MgCdSSe [Pmm2, no. 25] by DFT-LDA => ΔHf -0.99 eV/atom
LiFeP [P4/nmm] by LDA (VWN) => calculated energy gap 0.00 eV
GeMoCSn [R3m], on the lattice of GeVCSn by rev-vdW-DF2 => ⟨dNN⟩ 2.225 Å, average Mo-site bond length (3 nearest neighbors) 2.027 Å
H [I4/mmm, no. 139], +2.4% uniaxial strain along [001] by r²SCAN+D3(BJ) (remark: doubtful: it relaxed to a cell whose proportions differ from the given one's by over 8%) => strain energy -0.358 meV atom⁻¹, σ_uniaxial (tensile > 0) 0.049 GPa